Calculated properties

compound & space group & case & theory & remark & ΔH_f [eV atom⁻¹] & measured \\
\hline
VAu₂ & C2/m & - & MS-B86bl & doubtful: it includes the strain energy of another functional's geometry & -0.1 & - \\
Hf₂Ti₂In₂AlGa & Pmm2 & 2 + 2 superlattice & HSE06 & - & -0.3 & - \\
Zr₂HfTiSi₄ & Pm & 1 + 1 superlattice & rev-vdW-DF2 & doubtful: it includes the strain energy of another functional's geometry & -0.9 & - \\
Rb4CuAgP2 & Amm2 & 2 + 2 superlattice & r²SCAN & - & -0.4 & - \\
lanthanum iodide & P6₃/m & - & HSE06 & doubtful: it includes the strain energy of another functional's geometry & -1.8 & LaI3 (α): formation enthalpy -167.4 kcal/mol (298 K) \\
Zr₂CuAsP & P3m1 & 4 + 4 superlattice & PET-MAD-S 1.6 (machine-learned potential) & - & -1.1 & - \\
Pt2Ag & P-3m1 & - & rMS-RPBEl & - & 0.0 & - \\
Pd₂AgGa & P4/mmm & - & WC & doubtful: it includes the strain energy of another functional's geometry & -0.4 & - \\
silver(II) fluoride & Immm & - & PBEsol+D3 & doubtful: it includes the strain energy of another functional's geometry & -1.0 & AgF2 (Pbca): formation enthalpy -364.9 kJ/mol, or -1.261 eV/atom (298 K) \\
BeAl₂Te₄ & I4̄ & - & BEEF-vdW & - & -0.4 & - \\
Ba₂CuZn₄Ge₃ & P4̄m2 & - & GGA-PBEsol & - & -0.3 & - \\
Cu3Au-type TiIr₃ & - & - & SevenNet-l3i5 (machine-learned potential) & - & -0.7 & - \\
ZrTiMn2Co2Ga2 & P-4m2 & 1 + 1 superlattice & r²SCAN & doubtful: it includes the strain energy of another functional's geometry & -0.2 & - \\
WMoRh₂ & P4/mmm & - & RPA@r2SCAN & - & -0.2 & - \\
Rb₂Cd₂SbBi & P4mm & - & LAK & doubtful: it includes the strain energy of another functional's geometry & -0.4 & - \\
USbTe & P4/nmm & - & HSE06 & doubtful: it includes the strain energy of another functional's geometry & -1.1 & - \\
LaCoGeP & P4/nmm & - & GGA-PBEsol & - & -0.8 & - \\
Cs₂Cd₂PSb & P4mm & - & GGA-PBEsol & - & -0.4 & - \\
A15 Nb₃Sb & - & - & r²SCAN & - & -0.4 & - \\
Ta₄W₂TiAl & P4/mmm & 1 + 1 superlattice & MS-B86bl & - & -0.1 & - \\
RbKNb2O6 & Amm2 & 1 + 1 superlattice & HSE06 & - & -2.6 & - \\
In₂AlPBi₂ & I4̄m2 & - & PET-OMAD-S (machine-learned potential) & - & 0.0 & - \\
Al₂Ga₂Se₃STe₂ & Pm & 2 + 2 superlattice & r²SCAN & - & -0.8 & - \\
La₂MgPb & Fm3̄m & - & r²SCAN & - & -0.5 & - \\
TaNbRu₂Co₂Pt₂ & Pmmm & 2 + 2 superlattice & MACE-MPA-0 (machine-learned potential) & - & -0.4 & - \\
Ni3Sb & P63/mmc & - & PET-OMat-S (machine-learned potential) & - & -0.1 & Ni3Sb (δ, Pmmn): formation enthalpy -75.3 kJ/mol, or -0.195 eV/atom \\
Ti₂RuIr & Fm3̄m & - & HSE06 & doubtful: it includes the strain energy of another functional's geometry & -1.0 & - \\
Hf₄MnFeIr₂ & P4/mmm & 1 + 1 superlattice & LDA & - & -0.6 & - \\
RuBC & Pmm2 & 1 + 1 superlattice & revTPSS & doubtful: it includes the strain energy of another functional's geometry & 0.3 & - \\
Ca₂Pd₂Ga & Fdd2 & - & PET-OMat-S (machine-learned potential) & - & -0.8 & - \\
Pb₂Sn₂TeSSe₂ & Cm & 2 + 2 superlattice & rev-vdW-DF2 & - & -0.5 & - \\
AgIn & Pnma & - & MACE-MPA-0 (machine-learned potential) & - & 0.0 & - \\